Simulation summary

Compound	Symmetry	Method	Remark	Total energy with respect to the Cm configuration with 58% unlike-atom pairs [meV/atom]
InGaSb2	Cm	HSEsol	doubtful: it includes the strain energy of another functional's geometry	13.05